We ran HSE06 on LaAg3Al (I4mm) and found that its computed band-gap energy is 0.0 eV.

We ran r2SCAN-L on P at the As position (P_As) in tetragonal BaIr2BAs (I4mm, tetragonal) (1-in-5 replacement) and found that its density of states within about 0.4 eV of the Fermi energy is 0.335 states/eV per atom.

When rhombohedral YRh4Ga2Al intermetallic (R-3m, rhombohedral) is calculated with SOGGA, the density of states within about 0.4 eV of the Fermi energy is 0.294 states/eV per atom.

When Al at the Si position (Al_Si) (next to 4 Mo, 1 Si and 4 Ti) in monoclinic titanium molybdenum silicide Ti2Mo3Si4 (P21/c, monoclinic) (1-in-16 replacement) is calculated with LDA, the density of states within about 0.4 eV of the Fermi energy is 0.711 states/eV per atom.

We ran r²SCAN on the (311) surface of bcc tantalum metal (6.4 Å thick layer) and found that its vacuum work function is 3.9 eV. In the lab, Ta (Im-3m) shows a work function of 4.2 eV (average value).

We ran PBEsol on the (100) surface of orthorhombic Rb2VCl3F (Immm, orthorhombic) (6.3 Å thick layer) (remark: not the ground state) and found that its E_surf is 0.3 J/m².

We ran SOGGA on a (110)-oriented slab of yttrium aluminum silicide YAlSi (slab thickness of about 7 Å, indexed in the ordered cell, Al atoms nearest the surface replaced with Cd) and found that its computed band-gap energy is 0.0 eV.

When orthorhombic LaFe2PN (Cmcm, orthorhombic) is calculated with PBEsol, the density of states within about 0.4 eV of the Fermi energy is 0.783 states/eV per atom, the G_Hill is 100.4 GPa, the E_Hill is 256.4 GPa, the Poisson's ratio (Voigt–Reuss–Hill average) is 0.277, the longitudinal wave velocity of the polycrystalline aggregate is 6.586 km/s and the aggregate shear-wave velocity V_S is 3.658 km/s.

We ran rev-vdW-DF2 on Te at the W position (Te_W) in C40 tungsten disilicide (1-in-9 replacement) (remark: doubtful: it includes the strain energy of another functional's geometry) and found that its substitution energy is 6.2 eV.

We ran HSE06 on the (001) surface of cubic Y3Fe4Ga4 intermetallic (I-43m, cubic) (10.9 Å thick layer) (remark: doubtful) and found that its vacuum work function is 4.6 eV.

When the (11-20) surface of HgGaSbTe (R3m) (11.1 Å film) is calculated with r²SCAN, the E_surf is 0.3 J/m².

We ran HSE03 on the (0001) surface of rhombohedral magnesium cobalt oxide MgCoO3 (R-3, rhombohedral) (9.0 Å thick layer) and found that its valence band maximum below the vacuum level is 9.0 eV.